Relaxed structures from a DFT study of interstitial V at the Lomer edge dislocation in Si (Fd-3m)

They can include metastable forms and reference structures, such as a clean host or a free molecule. Learned potentials proposed many of the starting structures, and made any amorphous part.

The defect in the dipole's cell (Si560V, charge -1, net moment 2 μB), relaxed in r2SCAN:
561
Lattice="19.118 -19.3038 -1.9265 19.1181 19.3038 1.9234 0 0 15.3992" pbc="T T T"
Si 19.218 -17.244 0
Si 21.232 -15.862 -0.001
Si 17.413 -15.83 0.003
Si 15.887 -11.691 -0.003
Si 19.636 -11.73 0.003
Si 23.473 -11.727 0
Si 12.12 -11.576 -0.002
Si 25.448 -10.36 0.001
Si 14.042 -10.307 -0.002
Si 17.777 -10.327 -0.001
Si 21.555 -10.34 0.001
Si 8.275 -6.483 0
Si 12.112 -6.481 -0.001
Si 15.818 -6.317 0
Si 19.515 -6.201 0
Si 23.372 -6.172 0.003
Si 27.327 -6.023 -0.003
Si 31.269 -6 -0.02
Si 10.193 -5.244 0
Si 6.495 -5.031 0
Si 13.892 -5.028 0
Si 17.566 -4.818 -0.001
Si 21.372 -4.807 0
Si 25.252 -4.74 0.002
Si 33.351 -4.721 -0.013
Si 29.284 -4.549 -0.008
Si 9.007 -1.247 -0.001
Si 11.388 -1.244 0
Si 5.427 -0.765 0.001
Si 14.969 -0.762 0
Si 1.565 -0.705 0.001
Si 18.825 -0.709 0.001
Si 22.682 -0.671 0.003
Si 35.938 -0.66 0.001
Si 26.609 -0.555 0.003
Si 32.027 -0.516 -0.012
Si 18.865 -18.59 1.923
Si 17.596 -14.475 1.923
Si 21.407 -14.491 1.923
Si 19.544 -13.1 1.923
Si 23.405 -13.13 1.923
Si 15.824 -13.003 1.924
Si 10.192 -9.027 1.924
Si 14.043 -9.022 1.924
Si 17.774 -8.992 1.924
Si 21.548 -8.952 1.924
Si 25.444 -8.923 1.924
Si 29.309 -8.902 1.92
Si 8.262 -7.76 1.925
Si 12.12 -7.757 1.924
Si 15.884 -7.631 1.924
Si 19.617 -7.568 1.924
Si 23.461 -7.567 1.926
Si 27.367 -7.468 1.922
Si 10.196 -3.996 1.924
Si 6.588 -3.728 1.925
Si 13.804 -3.724 1.924
Si 17.38 -3.46 1.923
Si 21.196 -3.436 1.923
Si 25.138 -3.341 1.924
Si 33.475 -3.335 1.92
Si 29.306 -3.084 1.917
Si 8.508 -2.481 1.924
Si 11.883 -2.48 1.925
Si 4.996 -2.1 1.925
Si 15.398 -2.097 1.923
Si 19.187 -2.053 1.924
Si 23.037 -2.023 1.924
Si 35.585 -2.016 1.921
Si 27.034 -1.897 1.923
Si 31.587 -1.882 1.906
Si 7.95 1.901 1.925
Si 12.443 1.902 1.925
Si 3.955 2.027 1.926
Si 16.431 2.031 1.924
Si 20.282 2.06 1.925
Si 24.077 2.097 1.926
Si 34.551 2.113 1.93
Si 27.621 2.449 1.915
Si 31.003 2.459 1.921
Si 10.199 3.122 1.925
Si 6.058 3.35 1.925
Si 14.335 3.354 1.925
Si 18.274 3.444 1.925
Si 22.097 3.459 1.926
Si 25.698 3.698 1.92
Si 32.925 3.708 1.921
Si 29.309 3.968 1.918
Si 8.261 7.499 1.924
Si 12.126 7.502 1.923
Si 16.027 7.582 1.924
Si 19.871 7.564 1.924
Si 23.615 7.604 1.92
Si 27.382 7.722 1.918
Si 10.193 8.95 1.922
Si 14.052 8.953 1.923
Si 17.952 8.961 1.925
Si 21.727 8.972 1.922
Si 25.46 8.99 1.921
Si 29.308 8.995 1.921
Si 23.687 12.983 1.924
Si 16.117 13.145 1.923
Si 19.985 13.104 1.925
Si 18.127 14.5 1.922
Si 21.939 14.482 1.924
Si 19.218 -17.244 3.846
Si 21.232 -15.862 3.846
Si 17.413 -15.831 3.842
Si 19.636 -11.731 3.843
Si 23.475 -11.727 3.846
Si 12.12 -11.576 3.85
Si 25.45 -10.359 3.847
Si 14.042 -10.307 3.849
Si 17.777 -10.328 3.849
Si 21.555 -10.341 3.845
Si 8.275 -6.482 3.849
Si 12.112 -6.48 3.848
Si 15.821 -6.315 3.848
Si 19.522 -6.199 3.847
Si 23.385 -6.166 3.847
Si 27.343 -6.02 3.847
Si 31.272 -6.013 3.848
Si 10.193 -5.244 3.849
Si 6.494 -5.031 3.849
Si 13.894 -5.028 3.848
Si 17.571 -4.818 3.848
Si 21.382 -4.806 3.847
Si 25.274 -4.737 3.847
Si 33.343 -4.728 3.848
Si 29.309 -4.55 3.848
Si 9.007 -1.247 3.848
Si 11.388 -1.244 3.849
Si 5.422 -0.766 3.849
Si 14.972 -0.763 3.848
Si 1.555 -0.708 3.849
Si 18.832 -0.71 3.848
Si 22.697 -0.673 3.848
Si 35.92 -0.664 3.847
Si 26.64 -0.55 3.848
Si 31.978 -0.544 3.847
Si 7.556 0.548 3.849
Si 12.839 0.552 3.849
Si 3.618 0.671 3.849
Si 16.774 0.679 3.849
Si 20.637 0.716 3.848
Si 24.504 0.762 3.848
Si 34.115 0.772 3.846
Si 28.118 1.224 3.847
Si 30.504 1.229 3.848
Si 10.197 4.587 3.849
Si 6.181 4.75 3.849
Si 14.209 4.753 3.849
Si 18.095 4.814 3.849
Si 21.911 4.815 3.849
Si 25.607 5 3.848
Si 33.015 5.01 3.847
Si 29.308 5.213 3.847
Si 8.239 6.051 3.849
Si 12.154 6.056 3.849
Si 16.099 6.182 3.85
Si 19.964 6.198 3.849
Si 23.679 6.292 3.848
Si 27.389 6.451 3.848
Si 31.227 6.453 3.847
Si 21.728 10.308 3.848
Si 25.461 10.275 3.848
Si 14.05 10.393 3.845
Si 17.954 10.352 3.849
Si 16.04 11.745 3.848
Si 19.886 11.735 3.849
Si 23.619 11.667 3.848
Si 12.126 11.853 3.841
Si 22.128 15.84 3.848
Si 18.306 15.87 3.849
Si 20.323 17.252 3.848
Si 15.887 -11.692 3.85
Si 18.876 -18.586 5.771
Si 17.607 -14.463 5.757
Si 21.409 -14.49 5.77
Si 19.551 -13.093 5.765
Si 23.406 -13.13 5.77
Si 15.822 -13.007 5.776
Si 10.193 -9.026 5.774
Si 14.044 -9.02 5.772
Si 17.776 -8.99 5.772
Si 21.546 -8.955 5.77
Si 25.444 -8.924 5.771
Si 29.309 -8.902 5.775
Si 8.262 -7.758 5.774
Si 12.121 -7.756 5.773
Si 15.886 -7.63 5.772
Si 19.619 -7.567 5.771
Si 23.46 -7.569 5.769
Si 27.367 -7.468 5.772
Si 10.196 -3.996 5.773
Si 6.588 -3.728 5.773
Si 13.804 -3.724 5.773
Si 17.379 -3.461 5.772
Si 21.196 -3.436 5.771
Si 25.138 -3.341 5.77
Si 33.475 -3.335 5.776
Si 29.306 -3.084 5.778
Si 8.508 -2.481 5.773
Si 11.883 -2.48 5.774
Si 4.996 -2.1 5.774
Si 15.398 -2.097 5.772
Si 19.187 -2.053 5.772
Si 23.037 -2.023 5.771
Si 35.585 -2.016 5.772
Si 27.034 -1.897 5.772
Si 31.587 -1.881 5.788
Si 7.951 1.9 5.773
Si 12.444 1.902 5.773
Si 3.955 2.026 5.773
Si 16.431 2.031 5.773
Si 20.282 2.059 5.771
Si 24.077 2.097 5.77
Si 34.55 2.112 5.763
Si 27.621 2.449 5.779
Si 31.003 2.459 5.775
Si 10.199 3.122 5.773
Si 6.058 3.35 5.773
Si 14.335 3.354 5.774
Si 18.274 3.443 5.773
Si 22.097 3.459 5.772
Si 25.698 3.698 5.775
Si 32.925 3.708 5.773
Si 29.309 3.968 5.776
Si 8.262 7.5 5.774
Si 12.126 7.504 5.774
Si 16.026 7.585 5.774
Si 19.871 7.564 5.774
Si 23.615 7.604 5.775
Si 27.382 7.721 5.777
Si 10.195 8.951 5.774
Si 14.05 8.958 5.774
Si 17.951 8.962 5.774
Si 21.727 8.971 5.774
Si 25.46 8.99 5.775
Si 29.308 8.995 5.773
Si 23.686 12.984 5.772
Si 16.115 13.145 5.774
Si 19.983 13.105 5.773
Si 18.122 14.498 5.773
Si 21.936 14.482 5.773
Si 19.229 -17.24 7.694
Si 21.239 -15.859 7.696
Si 17.444 -15.801 7.681
Si 15.891 -11.69 7.698
Si 19.635 -11.734 7.695
Si 23.473 -11.728 7.695
Si 12.123 -11.573 7.699
Si 25.448 -10.361 7.694
Si 14.045 -10.305 7.698
Si 17.779 -10.326 7.697
Si 21.553 -10.343 7.694
Si 8.275 -6.482 7.698
Si 12.112 -6.48 7.697
Si 15.818 -6.316 7.697
Si 19.516 -6.201 7.695
Si 23.372 -6.173 7.691
Si 27.327 -6.023 7.698
Si 31.269 -6.001 7.714
Si 10.193 -5.243 7.698
Si 6.495 -5.03 7.698
Si 13.892 -5.027 7.697
Si 17.566 -4.817 7.697
Si 21.373 -4.806 7.695
Si 25.252 -4.741 7.693
Si 33.35 -4.721 7.708
Si 29.284 -4.548 7.704
Si 9.007 -1.247 7.697
Si 11.388 -1.244 7.698
Si 5.427 -0.765 7.698
Si 14.969 -0.762 7.696
Si 1.565 -0.706 7.697
Si 18.825 -0.71 7.696
Si 22.682 -0.671 7.692
Si 35.938 -0.66 7.692
Si 26.61 -0.555 7.693
Si 32.027 -0.516 7.706
Si 7.558 0.549 7.698
Si 12.838 0.552 7.698
Si 3.624 0.673 7.698
Si 16.77 0.68 7.697
Si 20.63 0.717 7.695
Si 24.491 0.764 7.693
Si 34.143 0.788 7.683
Si 28.119 1.198 7.7
Si 30.508 1.216 7.696
Si 10.197 4.586 7.698
Si 6.183 4.75 7.697
Si 14.209 4.753 7.699
Si 18.096 4.814 7.698
Si 21.913 4.814 7.697
Si 25.612 4.993 7.706
Si 33.011 5.004 7.702
Si 29.315 5.202 7.71
Si 8.24 6.051 7.698
Si 12.154 6.056 7.698
Si 16.1 6.181 7.698
Si 19.965 6.197 7.698
Si 23.682 6.288 7.702
Si 27.395 6.443 7.704
Si 31.228 6.452 7.7
Si 21.727 10.31 7.698
Si 25.459 10.279 7.698
Si 14.05 10.393 7.702
Si 17.954 10.352 7.699
Si 16.04 11.745 7.7
Si 19.884 11.736 7.698
Si 23.617 11.67 7.697
Si 12.125 11.853 7.707
Si 22.128 15.84 7.697
Si 18.306 15.87 7.698
Si 20.323 17.252 7.698
Si 18.899 -18.582 9.623
Si 17.603 -14.468 9.623
Si 21.41 -14.49 9.622
Si 19.549 -13.095 9.622
Si 23.407 -13.128 9.622
Si 15.826 -13.003 9.623
Si 10.193 -9.024 9.623
Si 14.045 -9.02 9.622
Si 17.775 -8.991 9.622
Si 21.543 -8.956 9.62
Si 25.436 -8.929 9.619
Si 29.303 -8.902 9.625
Si 8.262 -7.757 9.623
Si 12.122 -7.756 9.623
Si 15.886 -7.629 9.622
Si 19.616 -7.567 9.621
Si 23.454 -7.57 9.618
Si 27.355 -7.473 9.619
Si 10.196 -3.997 9.623
Si 6.594 -3.729 9.623
Si 13.799 -3.726 9.623
Si 17.362 -3.462 9.622
Si 21.153 -3.441 9.62
Si 25.026 -3.356 9.615
Si 33.565 -3.328 9.632
Si 29.059 -3.131 9.631
Si 8.511 -2.48 9.623
Si 11.881 -2.48 9.623
Si 5.007 -2.099 9.624
Si 15.387 -2.096 9.622
Si 19.162 -2.053 9.622
Si 22.975 -2.022 9.619
Si 35.639 -2.014 9.619
Si 26.89 -1.928 9.614
Si 7.954 1.901 9.623
Si 12.443 1.902 9.623
Si 3.961 2.028 9.622
Si 16.431 2.031 9.622
Si 20.281 2.059 9.621
Si 24.075 2.096 9.62
Si 34.598 2.154 9.581
Si 27.637 2.425 9.631
Si 31.008 2.42 9.634
Si 10.2 3.123 9.623
Si 6.061 3.351 9.622
Si 14.335 3.354 9.623
Si 18.274 3.443 9.623
Si 22.096 3.46 9.622
Si 25.71 3.683 9.631
Si 32.923 3.696 9.627
Si 29.323 3.947 9.637
Si 8.26 7.498 9.624
Si 12.126 7.502 9.624
Si 16.027 7.582 9.624
Si 19.871 7.563 9.623
Si 23.613 7.607 9.623
Si 27.381 7.727 9.623
Si 10.193 8.949 9.626
Si 14.052 8.953 9.625
Si 17.952 8.961 9.623
Si 21.725 8.973 9.623
Si 25.458 8.993 9.623
Si 29.31 8.997 9.622
Si 23.687 12.984 9.622
Si 16.116 13.146 9.625
Si 19.985 13.105 9.622
Si 18.126 14.501 9.624
Si 21.938 14.483 9.623
Si 31.812 -1.775 9.691
Si 21.239 -15.859 11.549
Si 15.891 -11.689 11.548
Si 19.635 -11.733 11.549
Si 23.473 -11.727 11.547
Si 12.124 -11.572 11.547
Si 25.448 -10.359 11.547
Si 14.045 -10.304 11.548
Si 17.779 -10.325 11.548
Si 21.554 -10.341 11.547
Si 8.275 -6.482 11.549
Si 12.111 -6.48 11.548
Si 15.815 -6.317 11.548
Si 19.507 -6.202 11.547
Si 23.353 -6.179 11.547
Si 27.274 -6.036 11.547
Si 31.259 -6.001 11.547
Si 10.192 -5.244 11.548
Si 6.495 -5.03 11.549
Si 13.89 -5.027 11.548
Si 17.56 -4.817 11.547
Si 21.36 -4.806 11.547
Si 25.216 -4.733 11.547
Si 33.356 -4.725 11.547
Si 29.228 -4.608 11.548
V 29.996 -1.809 11.549
Si 9.009 -1.247 11.548
Si 11.388 -1.245 11.549
Si 5.434 -0.765 11.549
Si 14.965 -0.762 11.548
Si 1.583 -0.704 11.549
Si 18.818 -0.709 11.548
Si 22.666 -0.673 11.547
Si 35.977 -0.661 11.547
Si 26.572 -0.58 11.548
Si 32.309 -0.434 11.547
Si 7.562 0.549 11.549
Si 12.836 0.553 11.548
Si 3.635 0.675 11.549
Si 16.766 0.68 11.548
Si 20.621 0.718 11.548
Si 24.471 0.767 11.548
Si 34.287 0.903 11.546
Si 28.119 1.148 11.547
Si 30.535 1.134 11.548
Si 10.197 4.586 11.549
Si 6.182 4.75 11.548
Si 14.209 4.752 11.549
Si 18.097 4.813 11.548
Si 21.913 4.813 11.548
Si 25.61 4.997 11.547
Si 33.019 5.006 11.547
Si 29.314 5.214 11.547
Si 8.239 6.05 11.548
Si 12.154 6.054 11.549
Si 16.101 6.18 11.549
Si 19.965 6.197 11.548
Si 23.68 6.29 11.547
Si 27.392 6.449 11.547
Si 31.233 6.454 11.547
Si 21.727 10.311 11.547
Si 25.459 10.28 11.547
Si 14.052 10.39 11.55
Si 17.955 10.351 11.548
Si 16.041 11.742 11.549
Si 19.885 11.737 11.548
Si 23.617 11.671 11.547
Si 22.145 15.84 11.548
Si 18.345 15.87 11.549
Si 20.348 17.255 11.548
Si 19.229 -17.239 11.551
Si 17.444 -15.801 11.564
Si 12.126 11.846 11.556
Si 31.814 -1.775 13.403
Si 18.876 -18.586 13.474
Si 17.608 -14.462 13.488
Si 21.409 -14.489 13.475
Si 19.552 -13.091 13.48
Si 23.406 -13.129 13.473
Si 15.823 -13.006 13.471
Si 10.192 -9.026 13.473
Si 14.044 -9.02 13.473
Si 17.775 -8.99 13.474
Si 21.543 -8.955 13.474
Si 25.437 -8.929 13.475
Si 29.303 -8.902 13.469
Si 8.262 -7.758 13.474
Si 12.121 -7.756 13.473
Si 15.885 -7.63 13.474
Si 19.616 -7.566 13.474
Si 23.455 -7.57 13.475
Si 27.355 -7.473 13.475
Si 10.196 -3.997 13.474
Si 6.594 -3.729 13.474
Si 13.798 -3.726 13.474
Si 17.362 -3.462 13.473
Si 21.153 -3.441 13.474
Si 25.025 -3.356 13.479
Si 33.566 -3.328 13.463
Si 29.056 -3.13 13.465
Si 8.511 -2.481 13.473
Si 11.881 -2.48 13.474
Si 5.007 -2.099 13.474
Si 15.387 -2.096 13.473
Si 19.162 -2.053 13.474
Si 22.975 -2.022 13.475
Si 35.639 -2.014 13.474
Si 26.888 -1.929 13.482
Si 7.953 1.901 13.474
Si 12.443 1.902 13.474
Si 3.961 2.028 13.476
Si 16.431 2.031 13.474
Si 20.281 2.059 13.474
Si 24.075 2.096 13.476
Si 34.598 2.154 13.512
Si 27.637 2.425 13.462
Si 31.008 2.42 13.461
Si 10.2 3.122 13.474
Si 6.061 3.351 13.474
Si 14.335 3.354 13.474
Si 18.274 3.443 13.474
Si 22.097 3.46 13.475
Si 25.71 3.683 13.464
Si 32.923 3.697 13.467
Si 29.323 3.947 13.457
Si 8.259 7.497 13.474
Si 12.125 7.501 13.474
Si 16.028 7.581 13.474
Si 19.872 7.563 13.473
Si 23.613 7.607 13.471
Si 27.381 7.727 13.471
Si 10.191 8.947 13.474
Si 14.052 8.952 13.474
Si 17.951 8.961 13.473
Si 21.725 8.974 13.472
Si 25.458 8.994 13.472
Si 29.31 8.997 13.471
Si 23.688 12.984 13.472
Si 16.118 13.141 13.474
Si 19.987 13.105 13.473
Si 18.13 14.501 13.473
Si 21.941 14.484 13.473
Si 7.558 0.549 15.399
Si 12.838 0.552 15.399
Si 3.624 0.673 15.4
Si 16.77 0.68 15.399
Si 20.63 0.718 15.401
Si 24.49 0.765 15.402
Si 34.143 0.788 15.41
Si 28.119 1.198 15.393
Si 30.508 1.216 15.398
Si 10.197 4.586 15.399
Si 6.182 4.75 15.399
Si 14.209 4.753 15.399
Si 18.097 4.813 15.399
Si 21.913 4.814 15.399
Si 25.612 4.994 15.389
Si 33.011 5.005 15.392
Si 29.315 5.202 15.384
Si 8.238 6.051 15.399
Si 12.154 6.054 15.399
Si 16.101 6.18 15.399
Si 19.965 6.198 15.399
Si 23.682 6.289 15.393
Si 27.395 6.444 15.391
Si 31.228 6.453 15.394
Si 21.727 10.31 15.398
Si 25.459 10.279 15.397
Si 14.052 10.39 15.397
Si 17.955 10.351 15.399
Si 16.041 11.742 15.398
Si 19.885 11.737 15.398
Si 23.618 11.67 15.397
Si 12.126 11.846 15.391
Si 22.146 15.839 15.398
Si 18.346 15.87 15.398
Si 20.349 17.255 15.397
